Computed values

formula & system & theory & remark & ¹⁷O quadrupolar coupling constant C_Q [MHz] & electric-field-gradient (EFG) asymmetry η \\
\hline
amorphous InGaZnO$_4$ & O atom (bonded to 3 In and 1 Zn; 3.66 Å from the defect) at an O vacancy (charge 0; the missing O was bonded to 1 In and 3 Zn; nearest metals In at 1.5 Å, Zn at 2.0 Å, Zn at 2.1 Å, Zn at 2.2 Å and Ga at 3.9 Å) & r2SCAN & such values missed their lab check; a learned potential made the glass & 2.54 & 0.37 \\